Calculated properties

Crystal, System, Theory, Mean Fe-S bond length [Å], Shortest intermolecular S-H contact [Å], Shortest intermolecular S-C contact [Å], Shortest intermolecular H-H contact [Å]
solid Fe(C6H12NS2)3 (C6H12NS2 has SMILES CCN(C(=S)[S-])C(C)C), "P21/c phase, molecular solid, 4 formula units in each primitive cell", rev-vdW-DF2, 2.293, 2.62, 3.37, 2.17